Calculated properties

Compound, Space group, System, Theory, Defect formation energy [eV]
GeSi2N4, "Pm, no. 6", "neutral antisite Ge on the Si sublattice (Ge_Si) (site 1 of 4), vs. pure elements, 28 atoms/cell", PET-OMat-S (machine-learned potential), 2.33
Ge3C, "P63mc, no. 186", "neutral antisite Ge on the C sublattice (Ge_C), C-rich environment, 32 atoms per supercell", r2SCAN, -2.23
ScCu2AlO4, "P-3m1, no. 164", "neutral O vacancy defect (v_O) (next to 3 Al and 1 Cu), vs. pure elements, 32 atoms/cell", PBE, 5.26
Cu3In2AlO6, "C2/m, no. 12", "neutral antisite Al on the Cu sublattice (Al_Cu) (4-fold site), vs. pure elements, 36 atoms/cell", MACE-MPA-0 (machine-learned potential), -1.51